silicon (Fd$\bar{3}$m), copper impurity on a silicon site at a pure-edge Lomer dislocation, Burgers vector 1/2⟨110⟩, line along ⟨110⟩, glide plane (001), core structure: 5/7 ring, one defect per 15.4 Å of line by r2SCAN (remark: the crystal between the cell's cores is strongly sheared) -> shortest interatomic distance to Cu at the core in charge state -1 2.26 angstrom, Löwdin atomic charge of Cu at the dislocation core (defect charge state -1) 0.78 e, distance of the lowest-energy site from the dislocation core centre, charge state -1 8.5 angstrom, percentage excess in Voronoi volume, in the pristine core, at its preferred site in charge state -1 1.3 %